* Mo(110), with half a layer of O in threefold hollows (2×1), surface Mo atom (bonded to 2 O and 10 Mo, and to C of the adsorbate; 1.1 Å below the adsorbate-free surface's top heavy atom) beside intact adsorbed RuCpEt(CO)2, coverage 0.89 per nm²: r2SCAN+rVV10 length of the Mo–O bond 2.06 Å, shortest Mo–Mo bond 2.58 Å, longest Mo-Mo bond distance 3.27 Å, bond length between surface Mo and adsorbate C 2.52 Å